Simulation summary

Q: What does HSE give for Pb5Se3Te2 (space group C2/m)?
A: The calculated energy gap is 0.98 eV.

Task: estimate the rev-vdW-DF2 result for the (11-20) surface of LaY (space group R3m) (7.4 Å slab).
Answer: near-Fermi-level density of states (DOS, window half-width ≈ 0.2 eV) 1.598 states/eV per atom

Q: What does LDA give for Cl_S in HfSTe (space group P-6m2) (substituted fraction x = 1/8) (remark: doubtful: it includes the strain energy of another functional's geometry)?
A: The substitutional energy is -0.64 eV.

Task: estimate the GGA-PBEsol result for the (10-10) surface of Pb6S5Se (space group P-3m1) (3.6 Å slab).
Answer: surface energy per unit area 0.48 J m⁻²